DFT results

When orthorhombic La3AlS6 in Cmc2_1, No. 36 is calculated with r2SCAN, the density is 4.03 g/cm³, the energy above competing phases is 2 meV/atom and the cohesive energy is 5.54 eV/atom.
When tetragonal CaCuF4 in I4/mcm, No. 140 is calculated with r2SCAN+U+rVV10, the density is 4.05 g/cm³ and the energy above competing phases is -13 meV/atom.
We ran r2SCAN+U on Mg3MnO4 in I4/mmm and found that its density is 4.06 g/cm³ and its energy above competing phases is 24 meV/atom.
When rhombohedral As2Te2Se in R-3m, No. 166 is calculated with r2SCAN, the density is 5.77 g/cm³, the energy above competing phases is 19 meV/atom and the cohesive energy is 2.59 eV/atom.
When tetragonal W2MnB2 in P4/mbm, No. 127 is calculated with r2SCAN+rVV10, the density is 13.99 g/cm³, the energy above competing phases is -55 meV/atom, the cohesive energy is 7.02 eV/atom and the states at Fermi level is 0.33 per eV per atom.
We ran r2SCAN+rVV10 on B3 MgS and found that its density is 2.08 g/cm³, its energy above competing phases is 58 meV/atom and its cohesive energy is 4.09 eV/atom. When MgS (Fm-3m) is measured, the cohesive energy is 739 kJ/mol (heats of formation). When MgS (cubic, Fm-3m) is measured, the density is 2.68 g/cm³ (theoretical density).
We ran r2SCAN on orthorhombic MgNiSnO4 in Imma, No. 74 and found that its density is 5.51 g/cm³, its energy above competing phases is 18 meV/atom and its cohesive energy is 4.97 eV/atom.
When Na5GaGe2 in Ibam is calculated with r2SCAN, the density is 3.11 g/cm³, the energy above competing phases is 96 meV/atom, the cohesive energy is 2.10 eV/atom and the states at Fermi level is 0.11 per eV per atom.
When tetragonal Pm3Nb2N6 in I4/mmm, No. 139 is calculated with r2SCAN, the density is 7.36 g/cm³, the energy above competing phases is -14 meV/atom and the states at Fermi level is 0.13 per eV per atom.
When La3Th3Si4 in Amm2 is calculated with r2SCAN, the density is 7.62 g/cm³, the energy above competing phases is 31 meV/atom, the cohesive energy is 5.50 eV/atom and the states at Fermi level is 0.87 per eV per atom.
We ran r2SCAN on rhombohedral CaZr(BO3)2 in R-3, No. 148 and found that its density is 3.64 g/cm³, its energy above competing phases is 9 meV/atom and its cohesive energy is 6.89 eV/atom.
When NaCl-type SnSe is calculated with r2SCAN, the density is 6.03 g/cm³, the cohesive energy is 3.30 eV/atom and the states at Fermi level is 0.013 per eV per atom. As measured, SnSe (Pnma) has a cohesive energy of 619 kJ/mol, or 3.21 eV per atom (heats of formation). As measured, SnSe (orthorhombic distorted rock salt, Pnma) has a density of 6.18 g/cm³ (300 K).
We ran r2SCAN on Ag2HgSiTe4 in I-42m and found that its density is 6.27 g/cm³, its energy above competing phases is 2 meV/atom and its cohesive energy is 2.63 eV/atom.
We ran r2SCAN+rVV10 on tetragonal MgInGaTe4 in I-4, No. 82 and found that its density is 5.12 g/cm³, its energy above competing phases is -1 meV/atom and its cohesive energy is 3.09 eV/atom.
When rhombohedral Y2Fe3Al in R-3m, No. 166 is calculated with r2SCAN, the density is 5.89 g/cm³, the energy above competing phases is 55 meV/atom, the cohesive energy is 4.42 eV/atom and the states at Fermi level is 0.69 per eV per atom.
We ran r2SCAN+rVV10 on trigonal AlSiTe3 in P-31m, No. 162 and found that its density is 4.99 g/cm³, its energy above competing phases is -15 meV/atom and its cohesive energy is 3.54 eV/atom.
When NiRhF6 in R-3 is calculated with r2SCAN+U, the density is 4.81 g/cm³ and the energy above competing phases is -41 meV/atom.
We ran r2SCAN on tetragonal RbCu4Se3 in P4/mmm, No. 123 and found that its density is 5.92 g/cm³, its energy above competing phases is 12 meV/atom and its states at Fermi level is 0.39 per eV per atom.
When tetragonal MnFeIn2 in P4/mmm, No. 123 is calculated with r2SCAN, the density is 8.14 g/cm³, the energy above competing phases is 126 meV/atom, the cohesive energy is 3.08 eV/atom and the states at Fermi level is 0.63 per eV per atom.
We ran r2SCAN on monoclinic MnFeB2 in P2_1/m, No. 11 and found that its density is 6.67 g/cm³, its energy above competing phases is 23 meV/atom, its cohesive energy is 5.43 eV/atom and its states at Fermi level is 0.41 per eV per atom.
When orthorhombic Mg2VO3 in Immm, No. 71 is calculated with r2SCAN+U+rVV10, the density is 4.30 g/cm³ and the energy above competing phases is 7 meV/atom.
We ran r2SCAN+rVV10 on MgHgCd2S4 in I-42m and found that its density is 4.90 g/cm³, its energy above competing phases is 29 meV/atom and its cohesive energy is 3.04 eV/atom.
We ran r2SCAN+rVV10 on Mo2TeSe3 in P3m1 and found that its density is 7.06 g/cm³, its energy above competing phases is 21 meV/atom and its cohesive energy is 4.39 eV/atom.
When hexagonal TiAl3C3 in P6_3/mmc, No. 194 is calculated with r2SCAN, the density is 3.58 g/cm³, the energy above competing phases is 58 meV/atom, the cohesive energy is 5.84 eV/atom and the states at Fermi level is 0.20 per eV per atom.
We ran r2SCAN on tetragonal BaFe2P2 in I4/mmm, No. 139 and found that its density is 5.35 g/cm³, its energy above competing phases is -122 meV/atom, its cohesive energy is 4.44 eV/atom and its states at Fermi level is 0.13 per eV per atom.
We ran r2SCAN on tetragonal TiP in I4_1md, No. 109 (ISPIN = 1) and found that its density is 4.21 g/cm³, its cohesive energy is 5.14 eV/atom and its states at Fermi level is 1.094 per eV per atom. In experiments on TiP (hexagonal, P63/mmc), the density is 4.08 g/cm³ (298 K).
We ran r2SCAN+rVV10 on HgZn2SeS2 in Cmc21 and found that its density is 5.93 g/cm³, its energy above competing phases is 47 meV/atom and its cohesive energy is 2.83 eV/atom.
When tetragonal Mg2Rh5BeB2 in P4/mbm, No. 127 is calculated with r2SCAN, the density is 8.23 g/cm³, the energy above competing phases is -47 meV/atom, the cohesive energy is 5.32 eV/atom and the states at Fermi level is 0.28 per eV per atom.
When perovskite NaOsO3 is calculated with r2SCAN, the density is 8.04 g/cm³, the energy above competing phases is 5 meV/atom and the cohesive energy is 4.96 eV/atom.
We ran r2SCAN on Heusler ScCu2Al and found that its density is 5.66 g/cm³, its energy above competing phases is -17 meV/atom, its cohesive energy is 4.29 eV/atom and its states at Fermi level is 0.37 per eV per atom.
We ran r2SCAN on orthorhombic LiFeF3 in Cmc2_1, No. 36 and found that its density is 3.60 g/cm³, its energy above competing phases is 47 meV/atom and its cohesive energy is 4.44 eV/atom.
We ran r2SCAN+rVV10 on orthorhombic CdBe2Se3 in Cmc2_1, No. 36 and found that its density is 5.05 g/cm³ and its cohesive energy is 3.72 eV/atom.